Calculated properties

| Crystal | Symmetry | System | Functional | Remark | Result | experiment |
|---|---|---|---|---|---|---|
| CrCu<sub>2</sub>Pd | P4/mmm | in the unit cell of CrPt<sub>2</sub>Pd | r²SCAN+rVV10 | - | net magnetic moment 1.07 μB per atom | - |
| BeO | P4<sub>2</sub>/mnm | under biaxial strain of +4.5% in the (110) plane, other dimensions fixed | HSE06+BSE | - | binding energy of the lowest direct exciton 0.623 eV; energy of the lowest bright exciton 7.549 eV; refractive index at 589 nm with excitons 1.757 | unstrained BeO (hexagonal, P63mc): refractive index = 1.719 (293 K); unstrained BeO (wurtzite, P63mc): exciton binding energy = 175 meV, or 0.175 eV |
| RuAl | P4/mmm | - | PBEsol | - | bulk modulus 221 GPa | RuAl (Pm-3m): bulk modulus = 208 GPa |
| NbCoNiAl | F-43m | [111] axis strained uniaxially by -1% | PBEsol | without LO-TO splitting | highest zone-center phonon frequency 327 cm⁻¹ | - |
| Au<sub>2</sub>GeSiS<sub>4</sub> | Fmm2 | - | LDA | - | mean electron effective mass 0.52 electron masses | - |
| LiNbRhIn | F-43m | - | PBEsol | - | hole mass (harmonic mean over directions) 0.291 m_e | - |
| NaAlS<sub>2</sub> | P-4m2 | - | PBEsol | doubtful | hole mass (harmonic mean over directions) 1.324 m_e | - |
| VCoAs | P4/nmm | - | r2SCAN | - | density 7.856 g/cm³; mean distance to the nearest neighbour 2.440 Å; lattice constant a 3.546 Å; lattice constant c 6.214 Å; mean distance from the Co site to its 9 nearest neighbours 2.539 Å | - |